Calculated properties

[r2SCAN meta-GGA] La4Ga2Pb3Ge3 [C2]: mean bond length between the Pb site and its 3 nearest neighbours = 2.873 angstrom